* amorphous InGaZnO4 (cooled at 270 K/ps), O atom (bonded to 1 In and 3 Zn; 2.89 Å from the defect) at interstitial H (charge -1; as a hydroxyl; nearest metals Ga at 2.4 Å, In at 2.5 Å, Zn at 2.6 Å, In at 2.7 Å and Zn at 2.7 Å): HSE06 on r2SCAN geometries (remark: such values missed their lab check; a learned potential made the glass; it may ionize in a larger cell; metals trap two of the electrons, and in HSE06 such forms are almost never as stable as charge +1; includes a lasting rearrangement of the glass) nuclear quadrupole coupling constant C_Q of ¹⁷O 2.22 MHz